DFT results

hexagonal Re (P6_3/mmc), unsupported (0001) film with a thickness of 1.78 nm, made, at 300 K, for charge transport in the [1-100] direction in a slab of 8 atomic planes; PBEsol on rescaled r²SCAN geometries (remark: not checked against measurements); ballistic conductance per width 24.2 G₀/nm; ballistic conductance per cross-sectional area 1.05 ×10¹⁵ S/m²; ratio to the bulk's ballistic conductance per area 0.910; ratio to the bulk's conductivity (at the same constant relaxation time) 0.988
tetragonal TaP (I4_1md), unsupported (112) film with a thickness of 3.04 nm, made, Ta-terminated upper face, dissimilar lower face, 28 atomic layers, I ∥ [1-10] at 300 K; PBEsol on rescaled r²SCAN geometries (remark: not checked against measurements; functionals differ widely on its moments); ballistic conductance per width (Fermi level shifted by -0.2 eV) 4.13 G₀/nm; ballistic conductance per width (Fermi level shifted by -0.1 eV) 4.69 G₀/nm; ballistic conductance per width (Fermi level shifted by +0.1 eV) 3.88 G₀/nm; ballistic conductance per width (Fermi level shifted by +0.2 eV) 5.21 G₀/nm
NbAs (I41md), free-standing 0.68 nm thick (112) film, 6 atomic layers, unlike faces with the top one Nb-terminated, with 3.2 Cl atoms/nm² adsorbed in an ordered layer on the top face, 300 K, current along [1-10]; r2SCAN (remark: not checked against measurements; magnetic here, unlike the bulk, perhaps spuriously; functionals differ widely on its moments; very sensitive to the Fermi level); ballistic conductance per width 0.776 G₀/nm; ballistic conductance per cross-sectional area 0.0885 ×10¹⁵ S/m²; ratio to the bulk's ballistic conductance per area 1.57; ratio to the bulk's conductivity (at the same constant relaxation time) 0.673; share of the ballistic conductance in the majority spin channel 87 %